First-principles data

Crystal  Case  Method  Remark  Reaction energy of the ligand's uptake [eV]
fluorinated m-ZrO2(-111), F areal density 18.0 × 10¹⁴ cm⁻²  reaction Zr(HCOO)2* + F* + HCOOH(g) → Zr(HCOO)3* + HF(g) at a top Zr atom (originally bonded to 6 F; already out on the surface, 6.4 Å from its lattice site), with surface reconstruction, 1.33 nm² surface cell  HSE06-D3(BJ)//r²SCAN+rVV10  not checked against measurements; includes a rearrangement of the surface; the surface has many rebuilt forms, and lower ones may exist; the surface is metastable, as it has a lower form  0.04